First-principles data

Measurements on InP (F-43m) find a defect level above the valence band of 0.61 eV (for Cr, donor, Cr4+/Cr3+, DLTS and DLOS).
Q: What does DFT (r2SCAN) give for Cr_In in zinc-blende InP (lowest-energy structure taken separately for each charge)?
A: The donor level (+1/0) above Ev is 0.34 eV, the dε(+1/0)/dP, referenced to the VBM is 5 meV/GPa and the shift per unit pressure of the (+1/0) trap depth measured from the conduction band edge, EC − ET is 81 meV/GPa.

Task: estimate the r2SCAN with HSE06 band edges result for Re_Ga in CuAu-ordered Ga₀.₅Al₀.₅As (No. 115) (chemically ordered alloy) (remark: spin-orbit coupling matters here, and is left out; less sure for a partly filled d or f shell).
Answer: donor level (+1/0) above Ev 0.62 eV and donor ionization energy (+1/0) 1.23 eV

Task: estimate the PBEsol on r2SCAN geometries result for Ir interstitial in a-SiOCN with 11% H (averaged over the lowest-energy site in each cell) (remark: not checked against measurements; the glass is a bond-switching model).
Answer: donor level (+1/0) above Ev 1.17 eV and acceptor ionization energy (0/−1) 2.13 eV

Task: estimate the hybrid DFT (HSE06) result for N on O's site next to Si on Al's site in rhombohedral LaAlO3 (R-3c) (in its lowest form at each charge) (remark: not checked against measurements).
Answer: transition level (+4/+1) above Ev 1.26 eV

Task: estimate the r2SCAN with HSE06 band edges result for Ptᵢ in wurtzite BeO (No. 186) (remark: a lower state may be missing; spin-orbit coupling matters here, and is left out; less sure for a partly filled d or f shell; an unsure finite-size correction; the host's gap may be too narrow).
Answer: transition level (−2/−4) above Ev 8.88 eV and transition level (−2/−4) below Ec 0.68 eV

Q: What does hybrid DFT (HSE06) give for Sc on Hf's site next to interstitial Cu in monoclinic HfO2 (P21/c) (net spin 1 μB at charge -1 and 0 μB at charge -2) (remark: one charge is never the lowest (negative U))?
A: The double acceptor level (−1/−2) above Ev is 4.90 eV and the double acceptor level (−1/−2) below Ec is 0.82 eV.

Task: estimate the hybrid DFT (HSE06) result for Cᵢ in 3R-MoS₂ (remark: a lower state may be missing; this method missed its lab check).
Answer: acceptor ionization energy (0/−1) 0.57 eV and acceptor level (0/−1) below Ec 0.73 eV

Task: estimate the DD-RSH-CAM result for Sr on In's site in ZnInGaO4 (R3m) (remark: the host's gap may be too wide; this method missed its lab check).
Answer: transition level (+1/−1) above Ev 1.72 eV and transition level (+1/−1) below Ec 2.77 eV

Task: estimate the HISS result for Co on Y's site in cubic Y2O3 (Ia-3) (on the Y site with 6 O neighbours at a mean 2.28 Å, net spin 6 μB at charge +2 and 5 μB at charge +1, in a metastable form at charge +1) (remark: the same atoms are lower as another defect; the spin is unsure; this method missed its lab check).
Answer: double donor level (+2/+1) above Ev 1.18 eV and double donor level (+2/+1) below Ec 5.25 eV

Task: estimate the hybrid DFT (HSE06) result for interstitial Cr in 2H-MoSe2 (P63/mmc) (remark: a lower state may be missing; a less sure level; may be too deep; less sure for a partly filled d or f shell; this method missed its lab check).
Answer: donor level (+1/0) above Ev 1.16 eV and donor ionization energy (+1/0) 0.25 eV

Q: What does hybrid DFT (HSE06) give for P on Si's site in ZrSiO4 (I41/amd) (net spin 1 μB at charge 0 and 0 μB at charge -1, in a metastable form at charge 0) (remark: one charge is never the lowest (negative U); it has rearranged away from the named sites)?
A: The acceptor ionization energy (0/−1) is 4.58 eV and the acceptor level (0/−1) below Ec is 1.88 eV.

Q: What does HSE06 on r2SCAN geometries give for an In atom inserted into amorphous Zn₂SiO₄ (averaged over the lowest-energy site in each cell) (remark: not checked against measurements; a learned potential made the glass; a charge between them is left out, as it didn't stay on the guest)?
A: The transition level (+3/+1) above Ev is 2.73 eV.

Q: What does DD-RSH-CAM give for Nb on Al's site in In3AlAs4 (P-43m) (an ordered alloy) (remark: spin-orbit coupling matters here, and is left out; less sure for a partly filled d or f shell; a charge may not be stable)?
A: The double donor level (+2/+1) above Ev is 0.20 eV and the double donor level (+2/+1) below Ec is 0.96 eV.

Q: What does DFT (r2SCAN) give for V_Al–Si_Al in wurtzite AlN (No. 186) (total magnetic moment 2 μB for q = +2 and 3 μB for q = +1, metastable configuration at q = +2) (remark: may be a broken-symmetry spin state; the spin is unsure; the pair isn't bound at some charges; one charge would lose its carrier to a band; this method missed its lab check)?
A: The double donor level (+2/+1) above Ev is -0.35 eV and the double donor level (+2/+1) below Ec is 5.25 eV.

Task: estimate the DFT (r2SCAN) result for Bᵢ in C (No. 227) (total spin moment of 1 μB in the 0 charge state and 0 μB in the -1 charge state) (remark: the same atoms are lower as another defect; may be a broken-symmetry spin state; it has rearranged away from the named sites; this method missed its lab check).
Answer: acceptor ionization energy (0/−1) 2.49 eV and acceptor level (0/−1) below Ec 1.87 eV

Q: What does G0W0@r2SCAN + r2SCAN relaxation energies give for Ti_Ta in B-Ta₂O₅ (remark: less sure for a partly filled d or f shell; the host's gap is unsure; not converged with the cell's size; not checked against measurements)?
A: The transition level (+1/−1) above Ev is 0.90 eV.